Simulation summary

compound  symmetry  functional  result
monoclinic Mg<sub>4</sub>BAsSe<sub>4</sub>  Cm  r2SCAN+rVV10  net spin moment 0.0 μ_B/atom
monoclinic FeRuTcO<sub>6</sub>  C2  r2SCAN+U  energy gain of the lowest magnetic state found (collinear or noncollinear) over the trial's own order 0.0 meV per magnetic atom; non-collinear energy gain ΔE at fixed cell and atomic positions 0.0 meV per magnetic atom; noncollinear (NCL) energy gain ΔE vs. the lowest collinear (CL) state 0.0 meV per magnetic atom; stabilisation energy of non-coplanar magnetic order with respect to the lowest-energy planar or collinear order 0.0 meV per magnetic atom; stabilization energy of the lowest collinear or noncollinear state relative to the ferromagnet 0.0 meV per magnetic atom; μ₀M (noncollinearity allowed) 0.62 T
trigonal Mn<sub>2</sub>MoO<sub>6</sub>  P312  r2SCAN+U  net spin moment 0.2 μ_B/atom
Ti2AlC MAX phase  P63/mmc  isotropic Eliashberg theory in r2SCAN  r2SCAN superconducting transition temperature from isotropic Eliashberg theory 0.0 K